{"formula": "monoclinic AuZn₅", "sg": "P2₁/m", "case": "biaxially strained by -1.5% in the (010) plane", "xc": "LDA", "electronic density of states near the Fermi level (within about 0.4 eV) [states/eV per atom]": 0.255}
{"formula": "monoclinic ordered YAuSi₀.₂₅Ge₀.₇₅", "sg": "Cm", "case": "biaxially strained by -2.4% in the (010) plane", "xc": "HSE06", "electronic density of states near the Fermi level (within about 0.4 eV) [states/eV per atom]": 0.210, "strain energy [meV/atom]": 13.05, "mean in-plane stress (negative in compression) [GPa]": -4.418}
{"formula": "orthorhombic Pd₂Bi", "sg": "Cmc2₁", "case": "lattice parameters set to Pd₂Sb values", "xc": "HSE06", "electronic density of states near the Fermi level (within about 0.4 eV) [states/eV per atom]": 0.231}
{"formula": "tetragonal Ti₈AgPdZn₂", "sg": "I4/mmm", "case": "ε_[001] = +0.5%, uniaxial", "xc": "PBEsol", "electronic density of states near the Fermi level (within about 0.4 eV) [states/eV per atom]": 0.779, "strain energy [meV/atom]": 0.032, "uniaxial stress σ (positive in tension) [GPa]": 0.251}
{"formula": "Ni4B3", "sg": "Pnma", "xc": "r2SCAN", "electronic density of states near the Fermi level (within about 0.4 eV) [states/eV per atom]": 0.326}
{"formula": "orthorhombic TaNb₁₁", "sg": "Immm", "case": "+1% biaxial strain parallel to (010), zero out-of-plane strain", "xc": "r2SCAN", "electronic density of states near the Fermi level (within about 0.4 eV) [states/eV per atom]": 1.413, "strain energy [meV/atom]": 3.655, "mean in-plane stress (negative in compression) [GPa]": 3.639}
{"formula": "Pd9AuSn2", "sg": "P4/mmm", "xc": "r2SCAN", "electronic density of states near the Fermi level (within about 0.4 eV) [states/eV per atom]": 0.704, "GH [GPa]": 39.27, "modulus of elasticity (Hill average) [GPa]": 109.3, "second-order elastic constant C11 [GPa]": 193.5, "second-order elastic constant C12 [GPa]": 158.7, "second-order elastic constant C13 [GPa]": 153.4}
{"formula": "monoclinic Ca₃Mn₂N₄", "sg": "C2/m", "case": "ferromagnetic (010) sheets with alternating magnetization", "xc": "PBEsol", "electronic density of states near the Fermi level (within about 0.4 eV) [states/eV per atom]": 0.502, "maximum local spin moment [μ_B]": 0.679, "energy referenced to the solution from a ferromagnetic initial guess [meV per Mn atom]": -1.11}
{"formula": "trigonal NbMoS₄", "sg": "P-3m1", "case": "lattice parameters set to NbMoSe₄ values", "xc": "LDA", "electronic density of states near the Fermi level (within about 0.4 eV) [states/eV per atom]": 0.391}
{"formula": "FeBi2", "sg": "I4/mcm", "case": "spins parallel", "xc": "OFR2", "electronic density of states near the Fermi level (within about 0.4 eV) [states/eV per atom]": 0.774, "spin polarization P close to the Fermi level [%]": -54.43, "maximum local spin moment [μ_B]": 2.553}
{"formula": "orthorhombic Fe₂CoNi₂Ir₇", "sg": "Cmm2", "xc": "PBEsol", "electronic density of states near the Fermi level (within about 0.4 eV) [states/eV per atom]": 1.215, "spin polarization P close to the Fermi level [%]": 0.69, "maximum local spin moment [μ_B]": 2.310}
{"formula": "monoclinic HfTi₂Zn₂Al₂", "sg": "C2/m", "case": "+2.25% biaxial strain parallel to (001), zero out-of-plane strain", "xc": "WC", "electronic density of states near the Fermi level (within about 0.4 eV) [states/eV per atom]": 0.787}